Simulation summary

r2SCAN+rVV10 run on AlMe2(OiPr) adsorbed on hydroxylated β-Ga2O3(010), with 5.8 terminal OH and 5.8 bridging OH per nm², molecular adsorption, coverage 0.73 nm⁻² (remark: not checked against measurements; counts from the monomer, though the vapour can be largely dimers; a bond of the surface opens) finished: electronic adsorption energy ΔE_ads, exothermic negative = -2.23 eV
RPBE at r2SCAN's lattice run on cubic Y2O3 (space group Ia-3), N on O's site next to a vacancy of Y, charge -3, C1 symmetry, local vibrational mode: the only one found about its light atoms (remark: its lab check passed, but had no case like this; may lie within the host's longitudinal optical band) finished: harmonic vibrational frequency = 617 cm⁻¹
r2SCAN on r2SCAN+rVV10 geometries run on hydroxylated m-HfO₂(1̄11) with terminal and bridging OH coverages of 2.3 and 2.3 nm⁻², surface Hf atom (bonded to 6 O, and to O of the adsorbate; 1.8 Å below the adsorbate-free surface's top heavy atom) beside the adsorbed product of the step O-SiH2(NHtBu)* + H2O → O-SiH2(OH)* + tBuNH2 (earlier: SiH2(NHtBu)2 binds at O-H and loses NHtBu as tBuNH2), surface concentration Γ = 0.76 nm⁻² (remark: the product may have lower forms) finished: Hf Bader charge (ground state) = 2.67 e, QTAIM charge of Hf in the presence of the core hole, including the hole's charge = 2.81 e
r2SCAN meta-GGA run on gallium(III) antimonide, vacancy on the gallium sublattice, total spin moment of 1 μB in the -2 charge state and 0 μB in the -3 charge state (remark: depends on the cell's size; such energies were too low in their lab check) finished: optical ionization energy (vertical) for electron detrapping from charge -3 = 0.10 eV, vertical photoluminescence energy for hole capture at charge -3 = 0.32 eV, vertical optical transition energy for hole ionization at q = -2 = 0.40 eV
ωB97M-V/SMD//B3LYP-D4 run on first intermediate in the aqueous cleavage of the Hf-N bond of Hf(OH)3-NHHf(OH)3 (a cluster model of the oxidised surface of a nitride of Hf) by HF2⁻, 3 further explicit waters, etchant at 1 mol/L, a path on which the metal first binds the new group; at this point: with the bond whole and a new group other than water on the metal finished: bond order (Wiberg) of the Hf–N linkage to the departing fragment = 0.47, IAO charge on the central Hf atom = 1.74 e, IAO-derived partial atomic charge on the N being displaced = -0.99 e, Hf-F WBO (newly formed bond) = 0.63
r2SCAN+rVV10 run on clean GaN(101̄0) surface, reaction GaCl3(g) → GaCl2* + Cl* (dissociative adsorption; GaCl2 goes to the Ga atom and Cl to the N atom) at two top atoms that face each other across a trough (bare Ga and bare N), 1.32 nm² supercell (remark: not checked against measurements) finished: adsorption energy before reaction, E(adsorbed) − E(separated) = -3.25 eV
RPBE//rev-vdW-DF2 run on Zr(CH2)(CH3)Cp2 adsorbed on Al-terminated D023-ZrAl3(110) (remark: the same calculation in rev-vdW-DF2 missed its lab check) finished: formation energy w.r.t. Zr(s) + CH₄(g) + H₂(g) = 12.53 eV
r2SCAN+rVV10 run on polar o-Hf₀.₅Zr₀.₅O₂ co-doped on the cation sublattice with La (6.25%) and Ta (6.25%), (001) layer under equibiaxial strain of 0%, one Hf₁₄Zr₁₄La₂Ta₂O₆₄ special quasi-random cell, domain-wall-free switching through Pbcm with oxygen displaced across the cation layers (remark: not checked against measurements) finished: energy barrier to polarisation reversal, ΔEb = 139.7 meV per formula unit, ΔE(reversed − initial), same dopant site occupancy = 0.3 meV per formula unit, half of the polarisation reversal 2P_s along the c-axis = 68.4 μC/cm2
binary-encounter-Bethe (BEB) theory on G0W0 levels//ωB97X-D3(BJ) run on gaseous MoF, name: molybdenum monofluoride (remark: not checked against measurements) finished: total electron-impact ionization cross section Q_ion(10 eV) = 0.525 Å², total electron-impact ionization cross section Q_ion(12 eV) = 1.27 Å², total electron-impact ionization cross section Q_ion(15 eV) = 2.34 Å², total electron-impact ionization cross section Q_ion(20 eV) = 3.96 Å², total electron-impact ionization cross section Q_ion(30 eV) = 5.83 Å², total electron-impact ionization cross section Q_ion(50 eV) = 7.20 Å²
DFT-LDA run on monoclinic (P21/c) HfO2 with In on 6.25% of the cation sites and compensating vacancies on 1.56% of the O sites, clamped to the polar phase's (111) plane at -2% biaxial strain, in its own lowest orientation, one quasi-random Hf30In2O63 cell (remark: not checked against measurements; the monoclinic phase is strongly distorted) finished: energy relative to the polar orthorhombic Pca2_1 film = 16.0 meV per formula unit
r2SCAN meta-GGA run on zinc telluride (space group F4̄3m), pure shear stress on the (111) plane in the [112̄] direction finished: Cauchy shear stress at 1.4% shear strain = 0.27 GPa, Cauchy shear stress at 3.5% shear strain = 0.65 GPa, Cauchy shear stress at 7% shear strain = 1.22 GPa, Cauchy shear stress at 10.5% shear strain = 1.72 GPa, Cauchy shear stress at 14% shear strain = 2.12 GPa, Cauchy shear stress at 17.5% shear strain = 2.45 GPa
HSE06 on r2SCAN geometries run on amorphous phase of In-Ga-Zn-O with 1:4:1 cation stoichiometry, Zn atom (bonded to 4 O; 3.83 Å from the defect) at an O vacancy (charge 0; the missing O was bonded to 3 Ga and 1 Zn; nearest metals Ga at 1.4 Å, Ga at 1.8 Å, Ga at 2.4 Å, Zn at 2.5 Å and Ga at 3.7 Å) (remark: such values missed their lab check; a learned potential made the glass) finished: C_Q(⁶⁷Zn) = -30.8 MHz
r2SCAN+rVV10 run on 4H polytype SiC(112̄0), adsorbed S coverage 0.9 nm⁻² on the initially clean surface, 1.07 nm² supercell finished: Q_Bader (mean, before modification) of surface C that ends up bonded to 1 added S = -2.78 e, mean atoms-in-molecules (AIM) Bader charge after the modification for surface C having 1 added S in its coordination shell = -2.17 e, ⟨d(C–Si)⟩ of the intact back bonds before modification for surface C bonded to 1 of the added S atoms = 1.799 Å, mean d(C–Si) of intact back bonds, post-modification, surface C with 1 added S = 1.906 Å
LAK with a full core hole on r2SCAN geometries run on amorphous Ga-Zn-O with Ga:Zn = 5:1, O atom (neighbours Ga at 1.90 Å (which has 6 O), Ga at 1.92 Å (5 O), Zn at 2.09 Å (4 O), Ga at 2.13 Å (6 O)), pristine, quenched model 7, 1 eV broadening, energies calibrated against the measured ZnO peak (remark: not checked against measurements; a learned potential made the glass) finished: oxygen K-edge photoabsorption cross section at peak 1 of 2 = 1.32 Mb, oxygen K-edge photoabsorption cross section at peak 2 of 2 = 0.78 Mb
r2SCAN ΔSCF run on hafnium zirconate (space group Pc), tantalum-on-hafnium substitution paired with a vacancy on the hafnium sublattice, polar orthorhombic phase, Hf and Zr in alternate (001) planes, charge -1, atom: Ta with 7 O at 1.95 to 2.19 Å, part of the defect (remark: such values missed their lab check, which had only other elements; the frozen core may make Ta's shifts 10 to 20% too large) finished: Ta 4f XPS chemical shift vs. Ta on the Hf site (q = +1) = -0.57 eV, initial-state contribution to the Ta 4f core-level shift relative to substitutional Ta on the Hf site in charge state +1 = -0.58 eV, final-state contribution to the Ta 4f core-level shift relative to Ta on the Hf site in charge state +1 = 0.01 eV
r2SCAN meta-GGA run on interface-adjacent O vacancy for o-HfO₂(100) on a-SiO₂, orthorhombic HfO₂, 3.0 Å from interface 2, Hf CN = 4 (remark: one site in one model; the defect moves or rebonds away from this site; a nearby site is lower; a lower state of another sort isn't counted; the same calculation in HSE06 missed its lab check) finished: effective correlation energy U_eff at charge state +1 = 0.12 eV
binary-encounter-Bethe (BEB) theory on G0W0 levels//ωB97X-D3(BJ) run on gaseous GaMe2(vinyl), name: dimethyl(vinyl)gallium (remark: not checked against measurements) finished: peak position of the electron-impact ionization cross section = 72 eV
HSE06 on r2SCAN geometries run on amorphous In-Zn-O with In:Zn = 2:1, O vacancy with one H 2.6 Å away (charge 0; as H on metal; the missing O was bonded to 3 In and 1 Zn; the metals nearest to the vacant site are In at 1.8 Å, Zn at 1.9 Å, In at 2.2 Å, In at 2.7 Å and In at 3.4 Å) (remark: not checked against measurements; a learned potential made the glass; the structure isn't a minimum in HSE06; it may ionize in a larger cell; this form is never the stable one in HSE06) finished: rms width of the whole ESR spectrum from In, Ga and H hyperfine coupling = 207.4 mT, root-mean-square width of the entire electron spin resonance spectrum arising from indium, gallium and hydrogen hyperfine interactions (neglecting the nucleus that broadens it most) = 17.4 mT, unpaired-spin participation ratio relative to the cell size (about 170 atoms) = 0.048
harmonic transition-state theory on rev-vdW-DF2 run on reaction Mo(C6H6)2* → Mo(cyclo[CCHCHCHCHCH])(C6H6)* + H* on Si-terminated tetragonal MoSi2(112) precovered with 1.2 C6H6 per nm², supercell area of 1.65 nm² (remark: this method missed its lab check on clean surfaces' barriers; may be too fast, as any rise to the separated fragments isn't counted) finished: log₁₀ of the reaction probability per gas-surface collision at 300 °C, without blocking by the layer = -5.9
r2SCAN meta-GGA run on amorphous phase of In-Ga-Zn-O with 3:2:1 cation stoichiometry, O atom (bonded to 3 In; to 4 In without the defect; 3.94 Å from the defect) at interstitial H (charge +1; as a hydroxyl; nearest metals Ga at 2.5 Å, In at 2.7 Å, Zn at 2.8 Å, Ga at 3.1 Å and In at 3.1 Å) (remark: not checked against measurements; a learned potential made the glass; includes a lasting rearrangement of the glass; without the cell's charged background, about 0.2 eV higher per unit of positive charge; with the core hole its sign may differ) finished: O 1s BE shift (initial state only) vs. mean O BE of the defect-free film = -0.61 eV, ΔEB(O 1s, initial state) with respect to the same site in the defect-free cell = -0.40 eV
optB88-vdW//rev-vdW-DF2 run on MoF₆(ads) → MoF₅(ads) + F(ads) on Mo₃Si(110) (Si termination, I precoverage 5.2 nm⁻²), supercell area of 1.35 nm² (remark: the same calculation in rev-vdW-DF2 missed its lab check on clean surfaces' barriers) finished: Ea from the adsorbed reactant = 0.42 eV
r2SCAN ΔSCF on r2SCAN+rVV10 geometries run on bare anatase-phase TiO₂ (101) substrate, O atom (bonded to H and C, and to Ti of the surface; donating an H bond to O) of intact adsorbed iPrOH, surface concentration Γ = 0.86 nm⁻² finished: EB(O 1s) (adsorbate-free surface E_vac = 0, calibrated to one experimental line) = 538.65 eV, O 1s chemical shift referenced to the substrate's own O 1s line = 3.07 eV, initial-state part of BE(O 1s) − BE(substrate O 1s) = 1.16 eV, screening component of the substrate-referenced oxygen 1s binding-energy shift = 1.91 eV
RPBE//rev-vdW-DF2 run on HCN* dissociation to CN* and H* on the Al/Ir-terminated IrAl(110) surface at a preadsorbed Al coverage of 15.6 nm⁻², supercell area of 1.02 nm² (remark: not checked against measurements; the surface itself rearranges) finished: energy of reaction with all species adsorbed separately = 0.18 eV
r2SCAN+rVV10 run on PSG with a 1:8 P:Si atomic ratio (modeled as Si₃₂P₄O₇₄), reaction Si-O + H2S → Si-SH + H-O of one molecule with one Si-O bond, attack on Si bonded to 4 O, cleaving one typical 1.62 Å bond to O that bridges 2 Si at 148° (remark: the glass is a bond-switching model) finished: ΔZPE of the pre-reaction complex (vs. free molecule + bare glass) = 0.11 eV, ZPE correction to the barrier measured from the separated reactants (free gas and empty glass) = 0.03 eV, ZPE correction to the reaction energy (from the gas-phase molecule and pristine glass) = 0.16 eV
optB88-vdW//rev-vdW-DF2 run on N2 adsorbed on Mo(110) precovered with 1.1 PhMe per nm², supercell area of 1.75 nm² (remark: the same calculation in rev-vdW-DF2 missed its lab check on clean surfaces) finished: adsorbate binding energy (negative = attractive) = -1.51 eV
r2SCAN+rVV10//rev-vdW-DF2 run on reaction NiCp(NO)* → Ni(Cp)* + NO* on Si-terminated NiSi2(111) precovered with 5.2 I per nm², supercell area of 1.15 nm² (remark: the same calculation in rev-vdW-DF2 missed its lab check on clean surfaces' barriers; it binds differently on the clean surface) finished: transition-state destabilization relative to the clean surface, both energies referenced to the gas (positive = less stable) = 0.85 eV
RPBE on r2SCAN geometries run on TiAlN₂ (space group I4₁/amd), iron-on-titanium substitution, atomically ordered alloy (remark: not checked against measurements) finished: dissolution energy of Fe with elemental bulk Fe and Ti as reference states = 3.24 eV
LAK on r2SCAN geometries run on amorphous phase of In-Ga-Zn-O with 2:1:3 cation stoichiometry, O atom (bonded to 2 In and 2 Zn; 3.35 Å from the defect) at an O vacancy holding one H (charge +1; as H on metal; the missing O was bonded to 3 In; nearest metals In at 2.1 Å, In at 2.2 Å, In at 2.6 Å, Ga at 2.7 Å and Ga at 3.2 Å) (remark: such values missed their lab check; a learned potential made the glass) finished: ¹⁷O quadrupolar coupling constant C_Q = -1.53 MHz
HSE06 hybrid DFT run on gallium monophosphide, technetium-on-gallium substitution, most stable configuration of each charge state (remark: a doubtful electronic state; not checked against measurements) finished: ε(+1/0) − E_VBM at ΔV/V = -1.5% (hydrostatic) = 0.227 eV, ε(+1/0) − E_VBM at ΔV/V = +1.5% (hydrostatic) = 0.265 eV, defect level (+1/0) above Ev with -2% biaxial strain in the (001) plane, in the energetically preferred orientation = 0.161 eV, defect level (+1/0) above Ev with +2% biaxial strain in the (001) plane, in the energetically preferred orientation = 0.151 eV, CTL (+1/0) from the valence band edge at -1% strain, [110] uniaxial loading, most favourable orientation = 0.178 eV, CTL (+1/0) from the valence band edge at +1% strain, [110] uniaxial loading, most favourable orientation = 0.222 eV
optB88-vdW//rev-vdW-DF2 run on the reaction cyclo[CH(SiI3)CHCHCHCH]* → (Cp)* + SiI3* on Ni/Si-terminated NiSi(010) (axes b < a < c) (remark: not checked against measurements; an adsorbate has partly split) finished: energy of reaction with all species adsorbed separately = -1.03 eV
ωB97X-V run on gas-phase addition MoOCl4 + SiH3N(CH3)2 → Mo(N(CH3)2)(SiH3O)Cl4 finished: Si–N distance in the product (broken bond) = 4.14 Å, Si–N Mayer bond order in the product (broken bond) = 0.00, d(Mo–N) of the new bond in the product = 1.91 Å, Mayer bond order of the new Mo-N bond in the product = 1.19, d(Si–O) of the new bond in the product = 1.69 Å, Mayer bond order of the new Si-O bond in the product = 0.86
PBE0-D3(BJ)/SMD//B3LYP-D4 with 12 explicit outer waters run on the aqueous equilibrium [Ga(H2O)6]³⁺ + C9H6NO⁻ ⇌ [Ga(C9H6NO)(H2O)4]²⁺ + 2 H2O, ligand, in any protonation state: 8-hydroxyquinolinate (remark: the same calculation in ωB97M-V/SMD missed its lab check; the method's mean absolute error on like measurements is 3.3 log units) finished: log10 K_assoc at T = 25 °C = 15.3